Computed values

1. otherwise H-terminated Si(110), reaction B2H6(g) → BH3* + BH3(g) (dissociative adsorption) at two bonded surface atoms (bare Ge and bare Ge), slab model with a 1.25 nm² lateral cell: RPBE//r2SCAN+rVV10 (remark: r2SCAN+rVV10 missed its lab check on barriers; the products lie above the transition state; the saddle covers only part of the step) activation energy from the adsorbed state 0.90 eV, apparent activation energy (TS relative to the separated reactants) 1.09 eV, ΔE‡_overall, largest rise from any state to a subsequent one, desorption step included 1.27 eV
2. 2-atom Ru nucleus on a Cu(100) substrate, most favorable lying-down configuration: r2SCAN+rVV10 shortest Ru-Ru internuclear distance in the cluster 2.34 Å, shortest interatomic distance to Cu in the surface 2.50 Å, overall charge state of the cluster from Bader charge analysis -0.08 e, total Hirshfeld spin moment of the cluster 4.2 Bohr magnetons, cluster/support interaction energy with the isolated cluster kept at its adsorbed geometry (positive for attraction) 6.31 eV
3. first intermediate in the aqueous cleavage of the B-O bond of B(OH)2-OSi(OH)3 (a cluster model of borosilicate glass) by NH2OH (by its O), 3 further explicit waters, etchant at 1 mol/L, associative path; at this point: adduct: B3LYP-D4/C-PCM B–O(leaving group) distance 1.443 Å
4. aqueous conversion of [Cu(C2H3N3)(H2O)5]²⁺ (octahedral, doublet, ligand bound by 1 ring N, protonated at ring N) to [Cu(C2H3N3)(H2O)3]²⁺ (square planar, doublet, ligand bound by 1 ring N, protonated at ring N), balanced by liquid water; ligand, in any protonation state: 1,2,4-triazole: LC-ωPBE-D3(BJ)/SMD//B3LYP-D4 with no outer waters (remark: not checked against measurements) change in standard Gibbs free energy at 25 °C 13.7 kJ/mol
5. clean Ru(0001) vs. amorphous SiO2 with 4.1 OH/nm², initial uptake of (2,4-dimethylpentadienyl)(ethylcyclopentadienyl)ruthenium after the inhibitor 3-hexyne (100 Pa; a layer with a one-molecule gap in each cell wherever it stays), gas-phase precursor at a pressure of 10 Pa: transition-state theory on r2SCAN+rVV10 (no better than guessing on published processes) (remark: this method missed its lab check on sticking probabilities; first steps on ideal surfaces, not a film's selectivity; one patch of a glass that a learned potential made; the limits are for a further step that takes 1 s or no time; the slab has a lower form; this approach missed its lab check on selectivity; uptake on Ru(0001) is rough; uptake on SiO2 is rough) lower bound on log10(r_uptake on Ru(0001) / r_uptake on SiO2) at 150 °C -10.4, upper end of the range of log10(rate on Ru(0001) / rate on SiO2) for uptake at 150 °C -2.6
6. gas-phase reaction Ru(C2H5)Cp(CO)2 + C6H5OH → Ru(OC6H5)(C2H5)(CO)2 + CpH, second reactant: a molecular model of a phenolic hydroxyl; surface modeled: an oxidised carbon mask, or a resist: r2SCAN-D4//ωB97X-D3(BJ) (remark: not checked against measurements; the new group bends back onto the metal, which a surface may not allow) ΔHr(T = 298 K) 122.3 kJ/mol
7. amorphous HfO2 on amorphous InGaZnO4, added F atom (bonded to 2 Hf at 2.06 to 2.26 Å with an angle of 119°; 2.7 Å into the amorphous HfO2 from the interface) at an O vacancy with added 2 F (charge +2; 0.9 Å into the amorphous HfO2 from the interface) in a stack: PBEsol ΔSCF on HSE06 geometries (remark: atoms' shifts narrowly missed their lab check; one small model of the interface; includes a wider rearrangement of the stack; atoms move off their sites) F 1s core level to amorphous InGaZnO4 VBM energy separation (calibrated to one measured peak) 683.29 eV
8. atomic Ru adsorbed on Ru(0001) precovered with 1.9 C6H6 per nm², slab area 1.59 × 10⁻¹⁴ cm² per cell: optB88-vdW//rev-vdW-DF2 (remark: the same calculation in rev-vdW-DF2 missed its lab check on clean surfaces; the clean surface's cell may differ in width) ΔE_ads relative to the clean surface (positive = weaker adsorption) 0.35 eV
9. gaseous TiCl3(NEtMe)⁻, doublet, anion of: trichloro(ethylmethylamido)titanium: ωB97X-D3(BJ) zero-point vibrational energy 3.093 eV
10. TiN (100), bare, reaction Ru(tmm)(CO)3 → Ru(tmm)(CO)2* + CO* (Ru(tmm)(CO)3 = tricarbonyl(trimethylenemethane)ruthenium) at a full inhibitor layer of hexafluoroacetylacetone (enol) (bound by Hhfac → C5HO2F6* + ½ H2; 2.8 per nm²), less one molecule per cell,, 1.78 nm² of surface per supercell: rev-vdW-DF2//r2SCAN+rVV10 (remark: not checked against measurements; its electronic state is in doubt; the inhibitors move aside, over an unknown barrier) apparent barrier (transition state vs. separated reactants) 1.20 eV, activation barrier from the adsorbed state 1.61 eV, transition-state energy difference between the inhibited and uninhibited surfaces (inhibited − uninhibited, each at its best site) 1.50 eV, ΔE, separated reactants → adsorbed products 0.87 eV
11. interstitial H in amorphous In2O3, 180-atom sample no. 4: DD-PBE0 (remark: a learned potential made the glass; the activation energy is too high, to judge by measurements) activation energy for long-range migration out of the deepest trap site, charge +1 1.39 eV
12. Mo(110)-(2×1) with 0.5 ML of O in threefold hollow sites, Cl atom (bonded to Ti, and to 3 Mo of the surface) of intact adsorbed TiCl4, 0.89 nm⁻² coverage: RPBE ΔSCF on r2SCAN+rVV10 geometries (remark: its lab check passed, but had no case like this; partly dissociated, with a bond stretched by over 18%; at best metastable, as a reacted form is lower) Cl 2p3/2 core-level binding energy relative to EF (calibrated against one experimental peak) 199.07 eV
13. α-cristobalite SiO2(101) surface with 4.9 single silanol groups per nm², band of the O-H stretch of OH bonded to Si (2 modes per cell) at the reacting site before the step O-H* + GaMe3 → O-GaMe2* + CH4, computational cell 1.6 nm² in area: DFT-PBEsol (remark: not checked against measurements) IR intensity per cell with the field normal to the surface 3.4 km/mol
14. HF-mediated Si–O bond scission in the SiO2 model cluster Si(OSiH3)2F-OSiH3 in water, microsolvated by 3 extra waters, 1 mol/L etchant, associative route, not the most favorable path found: LC-ωPBE-D3(BJ)/SMD//B3LYP-D4 (remark: this method missed its lab check) overall free-energy barrier ΔG‡ (25 °C, largest climb from the reactants or any earlier minimum) 51.3 kJ/mol
15. Cu2O(100) with 5.6 bridging OH per nm² (a model of copper's native oxide), reaction Hf(NMe2)4 → Hf(NMe2)3* + NMe2* (Hf(NMe2)4 = tetrakis(dimethylamido)hafnium) at a full inhibitor layer of acetylacetone (enol) (bound by Hacac + OH* → C5H7O2* + H2O; 2.8 per nm²), 1.43 nm² cell, gas at 10 Pa: transition-state theory on optB88-vdW//r2SCAN+rVV10 (remark: not checked against measurements; a higher saddle may lie on the way; an unconfirmed saddle; in the adsorbed product the ligand only bridges to the surface; the product can fall back, so it assumes a further step that takes 1 s; with estimated vibrations) log10(net TOF / s⁻¹) at 150 °C, without competing reactions -40.7, log10(net TOF / s⁻¹) at 250 °C, without competing reactions -36.5, log10(net TOF / s⁻¹) at 350 °C, without competing reactions -33.5
16. diamond-cubic Ge in Fd-3m, interstitial C, at the measured lattice, charge 0, Cs symmetry, atom: the defect's C, with 3 Ge as neighbours: DFT-r2SCAN (remark: the ground state's spin is unsure) highest single-atom vibrational wavenumber with all other atoms frozen 708 1/cm, second-highest vibrational wavenumber from the single-atom partial Hessian (all other atoms frozen) 706 1/cm, ν̃_E (softest axis, all other atoms fixed) 243 1/cm
17. β-WB: r2SCAN + Boltzmann transport (remark: this method missed its lab check) ρph along the a axis at 673 K 41.3 micro-ohm cm, electron-phonon resistivity at 673 K along [010] 31.0 micro-ohm cm, ρph along the c axis at 673 K 28.0 micro-ohm cm, average electrical resistivity over crystal directions at 673 K, phonon scattering only 32.5 micro-ohm cm
18. Ru(0001)/double-layer graphene coincidence interface containing H, solute coverage of one atom per 0.82 nm², surface unit cells matched 13:16, relative rotation 13.9°, -1% and -1% strain on graphene: r2SCAN+rVV10 (remark: not checked against measurements; an idealized interface, with no sites tried inside the graphene) free-surface segregation energy from an interstitial site in bulk Ru (negative if bound), solute on the Ru fracture surface -0.97 eV
19. polar orthorhombic (Pca21) HfO2 with Nb on 3.12% of the cation sites and N on 1.56% of the anion sites, zero stress, single Hf31NbO63N SQS, homogeneous polarization switching via Pbcm, O ions crossing the cation planes: HSE06 on r2SCAN+rVV10 geometries calculated bandgap energy (at the transition state) 4.78 eV
20. O vacancy in low-density a-InGaZnO4 (density 5.24 g/cm³), sample #3 (168 atoms), Fermi level at the CBM, relative to ½O2: HISS (remark: a learned potential made the glass; not checked against measurements) minimum formation energy among the sites for charge 0 2.53 eV
21. amorphous In-Ga-O with In:Ga = 1:1, O atom (bonded to 2 In and 1 Ga; 2.77 Å from the defect) at interstitial H (charge -1; as H on metal; nearest metals Ga at 1.6 Å, Ga at 2.5 Å, Ga at 2.5 Å, In at 2.9 Å and Ga at 3.2 Å): HSE06 on r2SCAN geometries (remark: such values missed their lab check; a learned potential made the glass; usually not the lowest form at this charge) ¹⁷O QCC (C_Q) 5.72 MHz
22. amorphous Si3N4 (NH2: 4.3 nm⁻², NH: 4.3 nm⁻²), O atom (bonded to Ru, and to Si of the surface) of intact adsorbed RuO4, 0.86 nm⁻² coverage: r2SCAN ΔSCF on r2SCAN+rVV10 geometries (remark: its lab check passed, but had no case like this; one small patch, and a learned potential made the glass; the surface is metastable, as it has a lower form; a bond of the surface opens; less sure, as electrons probably drifted into a level that the hole pulls down) O 1s XPS peak position on a binding-energy scale zeroed at the adsorbate-free surface's vacuum level and calibrated with one measured line 534.61 eV
23. H-terminated Si(001)-(2×1) under −1.5% in-plane strain, reaction PH3(g) + H* → PH2* + H2(g) (exchange with a surface group; the two bonds swap partners) at a surface Si atom, slab model with a 2.29 nm² lateral cell: ωB97M-V//r2SCAN+rVV10 (remark: not checked against measurements) activation energy from the adsorbed state 2.57 eV, apparent activation energy (TS relative to the separated reactants) 2.31 eV, reverse barrier height with respect to the products in their adsorbed state 2.57 eV, ΔE‡_overall, largest rise from any state to a subsequent one, desorption step included 2.57 eV
24. EtOH adsorbed on hydroxylated monoclinic HfO2(-111), with 2.3 terminal OH, 2.3 bridging OH and 2.3 H2O per nm², coverage 0.76 × 10¹⁴ cm⁻², molecular state: ωB97M-V//r2SCAN+rVV10 (remark: not checked against measurements) binding energy to the surface (negative if bound) -1.25 eV
25. amorphous TiO2 with 4.1×10¹⁴ OH/cm², reaction OH* + Hacac → acac* + H2O (Hacac = acetylacetone (enol)), 1.46 nm² surface unit cell, gas-phase pressure of 10 Pa: transition-state theory on r2SCAN+rVV10 (remark: not checked against measurements; one patch of a glass that a learned potential made; with estimated vibrations) −kB d ln k_des/d(1/T) of the gaseous product at 250 °C 1.15 eV, lg(A/s⁻¹), desorption of the gaseous product, T = 250 °C 16.3, log10 of the first-order rate constant for desorption of the gaseous product in s⁻¹ at 250 °C 5.3
26. aqueous-phase ligand substitution step [Ni(NH3)2(H2O)4]²⁺ + NH3 ⇄ [Ni(NH3)3(H2O)3]²⁺ + H2O: ωB97M-V/SMD//B3LYP-D4 with no outer waters (remark: this method missed its lab check; the method's mean absolute error on like measurements is 8.1 log units) log K for binding at 25 °C 4.0, ΔrG° at 25 °C -22.9 kJ/mol
27. reaction Rh(cod)Cp(g) + 13 O2(g) → Rh(s) + 13 CO2(g) + 17/2 H2(g), cod: 1,5-cyclooctadiene: rev-vdW-DF2 (remark: this method missed its lab check, putting depositions too far uphill) reaction energy from total electronic energies -51.21 eV, free energy of reaction, ΔGr, at 200 °C and a partial pressure of 1 bar for each gas -56.59 eV, free energy of reaction, ΔGr, at 300 °C and a partial pressure of 1 bar for each gas -57.46 eV, free energy of reaction, ΔGr, at 400 °C and a partial pressure of 1 bar for each gas -58.37 eV
28. a free-standing (101) film of 8 cation layers cut from polar orthorhombic (Pca21) ZrO2, polar axis c, bare: HSE06 on r2SCAN+rVV10 geometries (remark: not checked against measurements) polymorph energy of the bulk from which the slab was cut, measured from the monoclinic (P21/c) bulk 62.7 meV per cation
29. S on O's site near the interface of amorphous Al2O3 on monolayer MoS2, 1.0 Å from interface 1 in a-Al2O3, coordinated by 3 Al: HSE06+D3(BJ) (remark: one site in one model; shallow levels aren't counted; includes a wider rearrangement of the stack) q_stable at EF = EV(monolayer MoS2) 2 e, equilibrium charge state (EF at the 1L-MoS2 CBM) 0.00 e
30. Al2O3/cation-terminated In0.5Ga0.5As(001), In atom (bonded to 3 As at 2.57 to 2.58 Å; 3.1 Å from the defect's centre; 3.7 Å into the In0.5Ga0.5As from the interface) at an As vacancy (charge +1; 1.9 Å into the In0.5Ga0.5As from the interface) in a stack: r2SCAN ΔSCF on HSE06 geometries (remark: atoms' shifts narrowly missed their lab check; one small model of the interface; the alloy is an ordered stand-in; not converged with the cell's size) defect-induced shift in the In 3d binding energy of the same atom 0.52 eV
31. the aqueous reaction HF + SiH(SiH3)(OSiH3)2 → SiHF(OSiH3)2 + SiH4, undissociated molecules at 1 mol/L in pure water, no explicit solvent: r2SCAN-D4/SMD//B3LYP-D4 (remark: checked against only a few measurements; the continuum hydrates HF too weakly) G(products) − G(reactants) at 25 °C -162.8 kJ/mol
32. the gas-phase reaction Co(MeCp)(chd) → Co(MeCp) + chd, chd: 1,3-cyclohexadiene: r2SCAN-D4//PBE0-D3(BJ) (remark: not checked against measurements) bond-breaking enthalpy at 298 K 320.8 kJ/mol